Formula	System	Functional	Remark	Result
the reaction CH2N* → HCN* + H* on Mo(321)	-	optB88-vdW//rev-vdW-DF2	not checked against measurements	ΔEr (each adsorbed species calculated separately) -0.40 eV
bare (111) face of copper	reaction Hf(NMe2)4 → C8H23HfN4* + H* (by C-H scission; Hf(NMe2)4 = tetrakis(dimethylamido)hafnium) at a full inhibitor layer of diethyl sulfide (bound by Et2S → C4H9S* + ½ H2; 2.7 per nm²), 1.48 nm² supercell	r2SCAN+rVV10	not checked against measurements; a product has no bond to the surface, and might desorb; the inhibitors move aside, over an unknown barrier	reaction energy with the products still adsorbed, referenced to the separated reactants 0.53 eV
dissociation step Mo(NH2)F6(ad) → MoF6(ad) + NH2(ad) on β-Mo2N(001) with mixed Mo/N termination	-	optB88-vdW//rev-vdW-DF2	this method puts whole depositions too far uphill	ΔEr (each adsorbed species calculated separately) -0.46 eV
H scission step AlH3(N(CH3)3)* → AlH2(N(CH3)3)* + H* on the (0001) facet of Co	-	RPBE//rev-vdW-DF2	this method puts whole depositions too far uphill	ΔEr (each adsorbed species calculated separately) -0.14 eV
formation of CH3CH(CH3)CH3* and Ti(CH3)Cl2* from Ti(CH3CH(CH2)CH3)(CH3)Cl2* and H* on the Al termination of Al3Ti(110)	-	optB88-vdW//rev-vdW-DF2	this method puts whole depositions too far uphill	ΔEr (each adsorbed species calculated separately) -0.36 eV
clean Si(001)-(2×1)	reaction PH3(g) → PH2* + H* (dissociative adsorption) at neighbouring atoms of two dimers in one row (bare Ge and bare Ge), 2.36 nm² surface cell	r2SCAN+rVV10	not checked against measurements; the path was followed in a higher electronic state	energy of the product relative to the separated reactants -1.51 eV
Al(CH3)2* + RuF5* → Al(CH3)2F* + RuF4* step on the (100) surface of RuAl with Al termination	-	RPBE//rev-vdW-DF2	this method puts whole depositions too far uphill	ΔEr (each adsorbed species calculated separately) -2.47 eV
dissociation of adsorbed CH3CHCHC into adsorbed CH2CHCHC and H on the Al/Rh-terminated RhAl(110) surface	-	RPBE//rev-vdW-DF2	not checked against measurements	ΔEr (each adsorbed species calculated separately) 0.21 eV
the reaction NiO(Me-amd)* → NiO* + Me-amd* on Ni(111)	Me-amd: N,N'-dimethylacetamidinate	RPBE//rev-vdW-DF2	this method puts whole depositions too far uphill	ΔEr (each adsorbed species calculated separately) 0.33 eV
α-cristobalite SiO2(101) with single silanols (one OH per surface Si) at 4.9 per nm²	reaction O-Mo(NtBu)2(NMe2)* → O-MoH(NtBu)2* + MeN=CH2 (β-hydride elimination; following O-H* + Mo(NtBu)2(NMe2)2 → O-Mo(NtBu)2(NMe2)* + HNMe2; the grafted Mo is bonded to one O of the surface), 1.63 nm² surface cell	r2SCAN+rVV10	not checked against measurements	energy of reaction to the separated products 2.35 eV; E_rxn to the isolated products, best site sampled 2.16 eV; reaction energy with products still adsorbed 1.70 eV; desorption energy E_des (gaseous product) 0.65 eV
amorphous SiO2 with one OH group to six Si (modelled as Si36O75H6)	reaction Si-OH + NH3 → Si-NH2 + H2O of one molecule with one Si-OH bond, lowest found in a search over such bonds	r2SCAN on r2SCAN+rVV10 geometries	the same calculation in r2SCAN+rVV10 missed its lab check on reaction energies; the glass is a bond-switching model	reaction energy ΔE (from the isolated molecule and bare glass, byproduct released as gas, negative if favorable) 0.46 eV
a-Si3N4 with 4.3 NH2/nm² and 4.3 NH/nm²	reaction N-H* + Ru(PhEt)(Et-chd) → N-Ru(PhEt)(Et-chd·H)* (Ru(PhEt)(Et-chd) = (1-ethyl-1,4-cyclohexadiene)(ethylbenzene)ruthenium), 1.16 nm² supercell	optB88-vdW//r2SCAN+rVV10	not checked against measurements; its edge-sharing tetrahedra may be unusually reactive; one patch of a glass that a learned potential made; the path runs on past a lower product; the slab has a lower form	reaction energy with the products still adsorbed, referenced to the separated reactants 0.39 eV
rearrangement of adsorbed Ta(NH2)Cl3 to adsorbed Ta(HCl)(NH)Cl2 on the N-terminated (10-11) surface of ε-TaN	-	RPBE//rev-vdW-DF2	this method puts whole depositions too far uphill	ΔEr (each adsorbed species calculated separately) 0.87 eV
the reaction HCHO* → CH2* + O* on Rh(111)	-	rev-vdW-DF2	not checked against measurements	ΔEr (each adsorbed species calculated separately) -0.33 eV
dissociation of adsorbed cyclo[C(CHCH2)CCCHCH] into cyclo[C(CHCH)CCCHCH]* and H* on Ru(10-15)	-	RPBE//rev-vdW-DF2	not checked against measurements	ΔEr (each adsorbed species calculated separately) 0.18 eV
Si(100)-(2×1), with one Cl on each dimer atom	etch step (*Ge)(*Si)(*SiCl)SiCl → the surface without it + SiCl2(g) (SiCl2 leaving, with its neighbour's Cl; Ge in place of one of the site's Si neighbours), 1.18 nm² cell	r2SCAN+rVV10	this method missed its lab check on desorption; for the first to leave a perfect terrace	E_rxn to the isolated products 5.42 eV; desorption energy of the product molecule 0.60 eV